| compound | case | functional | remark | binding energy Eb referenced to an isolated H atom, positive for a bound state, for the Fermi level at the valence band maximum of amorphous InGaZnO4 [eV] | E_bind of H (isolated-atom reference, positive = stable against loss of the atom), EF at mid-gap of amorphous InGaZnO4 [eV] |
|---|---|---|---|---|---|
| V_O–H complex near the a-Al2O3/a-InGaZnO4 interface | d_int = 1.5 Å (in a-InGaZnO4, from interface #1) | HISS | one site in one model; a nearby site is lower; a lower state of another sort isn't counted; a lower structure may be missing; the passivant doesn't stay bonded at the defect; not checked against measurements | 6.40 | 4.62 |